First-principles data

formula & case & theory & remark & result \\
\hline
O vacancy in the vicinity of the a-In$_3$GaZn$_2$O$_8$/a-HfO$_2$ interface & 6.3 Å into the amorphous In3GaZn2O8 from interface 2, total charge +2, reaction: H in the O vacancy + H on a nearby anion → the vacancy + H2 & HSE06 & one path at one site in one model; an end point may not be fully relaxed; not checked against measurements & forward barrier 1.50 eV \\
silicon dangling bond back-bonded to three silicon atoms near the interface of SiO$_2$ with Si(001) & 0.7 Å into the Si from interface 2, total charge 0, reaction: Si• + H2 → Si-H + H & r²SCAN & one path at one site in one model; the released atom ends up bonded, not free; an end point may not be fully relaxed; more than one step, with one saddle converged; the same calculation in HSE06 missed its lab check & forward barrier 1.19 eV; reverse barrier 1.09 eV \\
a regular O atom near the interface of amorphous HfO2 on amorphous In2O3 & 6.5 Å into the amorphous In2O3 from interface 1, total charge +1, reaction: O-H → H on another O, sought towards the channel's middle & HSE06 & one path at one site in one model; the reactants have a lower arrangement; not checked against measurements & forward barrier 0.54 eV \\
Si dangling bond back-bonded to three O atoms near the interface of SiO$_2$ on Si$_{0.75}$Ge$_{0.25}$(001) strained to Si & 3.6 Å into the amorphous SiO2 from interface 2, total charge 0, reaction: Si-H + HF → Si-F + H2 & RPBE & one path at one site in one model; not checked against measurements & forward barrier 1.55 eV \\
an O vacancy near the interface of amorphous SiO2 on amorphous InGaZnO4 & 2.2 Å into the amorphous InGaZnO4 from interface 2, total charge +1, reaction: H in the O vacancy → the vacancy + H on a nearby anion & HSE06 & one path at one site in one model; not checked against measurements & forward barrier 1.29 eV \\
trivalent Si center back-bonded to two Si atoms and one O atom near the interface of Si(001)/SiO$_2$/HfO$_2$ & 0.6 Å into the Si from interface 1, the upper (001) face of Si against SiO2, total charge 0, reaction: Si-Cl + H2O → Si-OH + HCl & r2SCAN+rVV10 & one path at one site in one model; the bonds that change differ from those named; not checked against measurements & forward barrier 0.49 eV; reverse barrier 3.14 eV; reaction energy (final less initial state) -2.65 eV \\
normal O site near the interface of an amorphous HfO$_2$ film on amorphous InGaZnO$_4$ & 2.8 Å into the amorphous InGaZnO4 from interface 2, total charge +1, reaction: O-H → H on another O, sought towards the channel's middle & r²SCAN & one path at one site in one model; not checked against measurements & forward barrier 0.54 eV; reverse barrier 0.18 eV; reaction energy (final less initial state) 0.36 eV \\
interface-adjacent O vacancy in the Al$_2$O$_3$/In$_{0.5}$Ga$_{0.5}$As(001) heterostructure with a cation-terminated In$_{0.5}$Ga$_{0.5}$As surface & 0.1 Å into the In0.5Ga0.5As from interface 1, the upper cation-terminated (001) face of In0.5Ga0.5As against Al2O3, total charge +1, reaction: H in the O vacancy → the vacancy + H on a nearby anion & HSE06 & one path at one site in one model; not checked against measurements & forward barrier 1.49 eV; reverse barrier 1.69 eV; reaction energy (final less initial state) -0.20 eV \\